DFT (PBEsol) run on cubic CsO4Cl in No. 216, (001) facet, film thickness 16.2 Å finished: calculated direct gap E_g,dir = 5.346 eV
DFT (PBE) run on Ag, (110) facet, film thickness 8.5 Å (remark: doubtful) finished: N(E) within ~0.2 eV of E_F = 0.321 states/eV per atom